NiRh<sub>4</sub>Pt<sub>4</sub> (I4/mmm, No. 139) was studied in r2SCAN, where its electric field gradient (EFG) V<sub>zz</sub> at rhodium nuclei equals -0.29 ×10²¹ V/m².
Within r2SCAN, La<sub>4</sub>RhPt (P2<sub>1</sub>/m, No. 11) is found to have an electric field gradient (EFG) V<sub>zz</sub> at platinum nuclei of -24.7 ×10²¹ V/m² and a η of the EFG at Pt of 0.99.
WCrNiIr (Pmmm) was studied in r2SCAN, where its electric field gradient (EFG) V<sub>zz</sub> at iridium nuclei equals -11.6 ×10²¹ V/m² and its η of the EFG at Ir equals 0.03.
Within r2SCAN, La<sub>4</sub>MnZn (C2/m, No. 12) is found to have an electric field gradient (EFG) V<sub>zz</sub> at manganese nuclei of 2.09 ×10²¹ V/m², a η of the EFG at Mn of 0.30, a Mn quadrupolar coupling constant C<sub>Q</sub> (absolute value) of 16.7 MHz, a maximum manganese nuclear quadrupole resonance (NQR) frequency of 4.92 MHz, an electric field gradient (EFG) V<sub>zz</sub> at zinc nuclei of 1.96 ×10²¹ V/m² and a η of the EFG at Zn of 0.34.
Ca<sub>5</sub>Ir<sub>3</sub>O<sub>12</sub> (P-62m, No. 189) was studied in r2SCAN, where its electric field gradient (EFG) V<sub>zz</sub> at iridium nuclei equals -4.72 ×10²¹ V/m², its η of the EFG at Ir equals 0.27, its Ir quadrupolar coupling constant C<sub>Q</sub> (absolute value) equals 93.1 MHz and its maximum iridium nuclear quadrupole resonance (NQR) frequency equals 47.1 MHz.
SrAuScS3 (P21/m) was studied in r2SCAN, where its electric field gradient (EFG) V<sub>zz</sub> at gold nuclei equals 25.5 ×10²¹ V/m² and its η of the EFG at Au equals 0.35.
Within r2SCAN, RbBa<sub>2</sub>Os<sub>3</sub>O<sub>12</sub> (R-3m, No. 166) is found to have an electric field gradient (EFG) V<sub>zz</sub> at osmium nuclei of -17.6 ×10²¹ V/m², a η of the EFG at Os of 0.03, an Os quadrupolar coupling constant C<sub>Q</sub> (absolute value) of 366 MHz and a maximum osmium nuclear quadrupole resonance (NQR) frequency of 183 MHz.
Within r2SCAN, PtCu4Au3 (I4/mmm) is found to have an electric field gradient (EFG) V<sub>zz</sub> at platinum nuclei of 6.94 ×10²¹ V/m² and a η of the EFG at Pt of 0.00.
Within r2SCAN, CaLa<sub>2</sub>Au<sub>6</sub> (P6/mmm, No. 191) is found to have an electric field gradient (EFG) V<sub>zz</sub> at gold nuclei of 32.7 ×10²¹ V/m², a η of the EFG at Au of 0.21, an Au quadrupolar coupling constant C<sub>Q</sub> (absolute value) of 432 MHz and a maximum gold nuclear quadrupole resonance (NQR) frequency of 218 MHz.
Pt4Cu3Ga (I4/mmm) was studied in r2SCAN, where its electric field gradient (EFG) V<sub>zz</sub> at platinum nuclei equals -11.1 ×10²¹ V/m² and its η of the EFG at Pt equals 0.97.
Hf<sub>2</sub>ZrIrN (Cmcm, No. 63) was studied in r2SCAN, where its electric field gradient (EFG) V<sub>zz</sub> at hafnium nuclei equals 12.0 ×10²¹ V/m², its η of the EFG at Hf equals 0.60, its Hf quadrupolar coupling constant C<sub>Q</sub> (absolute value) equals 975 MHz and its maximum hafnium nuclear quadrupole resonance (NQR) frequency equals 201 MHz.
BaIrSn<sub>2</sub>Ge (I4mm, No. 107) was studied in r2SCAN, where its electric field gradient (EFG) V<sub>zz</sub> at iridium nuclei equals -1.78 ×10²¹ V/m² and its η of the EFG at Ir equals 0.00.